Simulation summary

Formula, Symmetry, Theory, Wavenumber of the lowest-lying optical phonon at the Brillouin zone centre (negative if imaginary) [1/cm]
ordered In0.8Ga0.2As0.6Sb0.4, #160, r2SCAN, 27.83